Computed values

Task: estimate the PBEsol+DMFT result for Co2Ga2Ge (P-3m1).
Answer: largest lasting moment of a d shell in the paramagnet 0.145 μB, largest instantaneous moment of a d shell 1.363 μB and mass enhancement of the quasiparticles 1.333

Task: estimate the DFT (PBEsol) result for A15 V3Pd (Pm-3n).
Answer: formation energy -0.2 eV per atom

Task: estimate the DFT (PBEsol) result for SrPt2InSb (P21/m).
Answer: bulk modulus 98 GPa

Task: estimate the r2SCAN meta-GGA result for a neutral interstitial O atom in MgHf4In5 (P4/mmm) (periodic cell with 40 atoms).
Answer: largest shift of a host atom 0.226 Å